{"formula": "SrPt2Cd4", "sg": "P42/mnm, tetragonal", "case": "point defect Ni_Pt, 1 in 8", "xc": "GGA-PBEsol", "energy of substitution [eV]": 1.19}